When interstitial copper in Sr2ZrGeO6 (I4/m) is calculated with r2SCAN, against HSE06's band edges, the donor ionization energy is 1.40 eV, the defect acceptor level above the valence band edge is 4.61 eV and the ionization energy of the deepest defect level, measured from the nearer band edge is 2.24 eV.
We ran DD-r2SCANH with spin-orbit coupling on Ca11ZrC24 (C2/m) and found that its calculated E_gap is 1.42 eV.
When the (10-10) surface of NaPd5 (P6/mmm) is calculated with DFT-r2SCAN, the E_surf is 1.17 J/m².
When the Ba2Pd9Hg (11-20) surface (P-6m2) is calculated with r2SCAN+rVV10, the WF is 3.86 eV.
We ran DD-r2SCANH with spin-orbit coupling on Pb3Zr2TiO9 (P3m1) and found that its excess of the smallest direct bandgap over the fundamental bandgap at the DD-r2SCANH level is 0.00 eV.
We ran DFT-r2SCAN on BaIn2O4 (Pnma) and found that its bulk elastic modulus is 139 GPa.
We ran r2SCAN, against HSE06's band edges on a germanium substitutional on arsenic in bismuth(III) arsenate (BiAsO4) (I4_1/amd) and found that its acceptor transition level of the dopant relative to the valence-band maximum is 0.57 eV and its ionization energy of the deepest defect level, measured from the nearer band edge is 0.57 eV.
When the KTi9NbGa26O5 (001) surface (I4mm) is calculated with DFT-r2SCAN, the E_surf is 0.72 J/m².